Task: estimate the r²SCAN result for rhombohedral Tb₃CeSe₆ (space group R3, rhombohedral) (remark: 4f moments left out).
Answer: largest atomic magnetic moment 1.02 μ_B, magnetization 0.00 T and energy gain of the FM state over the most stable alternative spin configuration -2 meV per magnetic atom

Q: What does r²SCAN give for cubic Mo₃Li₄K₄Se₇ (space group Fm-3m, cubic)?
A: The magnetization M is 0.00 Bohr magnetons per atom.

Q: What does r²SCAN+rVV10 give for CsLiTe (space group P4/nmm)?
A: The ΔE_f is -1.27 eV per atom.

Task: estimate the r²SCANh result for monoclinic Ga₁₆PtCa₇Se₁₆S₁₆ (space group P2, monoclinic).
Answer: calculated electronic band gap 2.64 eV

Task: estimate the r²SCAN+rVV10 result for Al3SbTe3 (space group Pmn21).
Answer: calculated electronic band gap 1.34 eV

Q: What does r²SCAN give for tetragonal Al₅PtTi (space group P4/mmm, tetragonal)?
A: The ΔE_f is -0.59 eV per atom.

Q: What does learned potential, on a structure that it relaxed and DFT didn't give for the (01-18) surface of Zr3TiC2N2 (space group R-3m) (slab: large)?
A: The E_ads(H) from an ML potential on its own relaxed geometry without DFT relaxation is -0.13 eV, the E_ads(N) from an ML potential on its own relaxed geometry without DFT relaxation is -0.29 eV and the ΔE_H* − ΔE_N* (ML potential, geometry relaxed by the same potential and not by DFT) is 0.17 eV.

Q: What does LDA give for ZrTiC2 (space group R-3m)?
A: The ΔE_f is -0.87 eV per atom.